Computed values

With PET-OMat-S (machine-learned potential), we obtain for Zr3TiO8 (space group I-42m) (+1% biaxial strain in the (001) plane) an atomic volume of 11.5 Å3/atom.
With rev-vdW-DF2, we obtain for Sn4SSeTe2 (space group P2/m, monoclinic) ((001) biaxial strain, ε = -3%) an atomic volume of 29.3 Å3/atom.